DFT results

| Formula | Space group | Theory | Remark | Result |
|---|---|---|---|---|
| C26H36N2O12Zn3 | P-1 | r²SCAN+rVV10 | - | computed direct band gap 3.87 eV |
| AmO2F2 | R-3m | HSE06 | - | computed direct band gap 4.36 eV |
| strontium magnesium tetrafluoride (SrMgF4) | Cmcm | HSE06 | - | computed direct band gap 8.77 eV; computed electronic band gap Eg with SOC included 8.69 eV |
| calcium titanium iridium oxide CaTi2IrO8 | Cmmm | HSE06 | - | computed direct band gap 1.31 eV |
| CsNaSiH6 | P312 | r2SCAN | - | computed direct band gap 2.50 eV |
| KCa2(HPO4)(H2PO4)3·2H2O | P1 | r2SCAN | - | computed direct band gap 6.12 eV |
| potassium actinium plutonium selenide K3Ac2PuSe6 | C2/m | HSE06 | - | computed direct band gap 2.93 eV |
| strontium praseodymium scandium oxide SrPr2Sc2O7 | I4/mmm | HSE06 | 4f levels left out | computed direct band gap 5.23 eV |
| CoCd4Po5 | I-4 | HSE06 | - | computed direct band gap 0.73 eV |
| C17H14O3S | P-1 | r²SCAN+rVV10 | - | computed direct band gap 3.18 eV |
| Cu2NiGeO4 | P2/m | HSE06 | - | computed direct band gap 2.45 eV |
| Na2LiVO4 | Pmn21 | r2SCAN | - | computed direct band gap 4.44 eV |